AlPd5Mg2 (Pbam), (100) facet, 13.5 Å film
functional: vdW-DF2
density of states within about 0.2 eV of the Fermi energy: 0.320 states/eV per atom